Simulation summary

| Formula | Method | Y-N internuclear distance to the outgoing ligand in the undissociated reactant [Å] | Wiberg-Mayer bond order to the leaving group (total) | Inverse compliance constant of the breaking bond [N/m] | net Bader charge on the leaving group in the reactant [e] | Vertical electronic dissociation energy (unrelaxed fragments) [kJ/mol] |
|---|---|---|---|---|---|---|
| gas-phase reaction Y(NCO)3 → Y(NCO)2 + NCO | PBE0-D3(BJ) | 2.138 | 0.75 | 237 | -0.76 | 513 |
| gas-phase reaction YCl2(NEtMe) → YCl2 + NEtMe | PBE0-D3(BJ) | 2.100 | 1.00 | 260 | -0.61 | 369 |